Simulation summary

Formula, System, Theory, Remark, ⁶⁷Zn quadrupole coupling constant (C_Q) [MHz]
amorphous 1:4:1 indium-gallium-zinc oxide, "Zn atom (bonded to 4 O at 1.89 to 2.15 Å), non-defective cell, melt-quench realization 5", HSE06 on r2SCAN geometries, such values missed their lab check; a learned potential made the glass, -31.2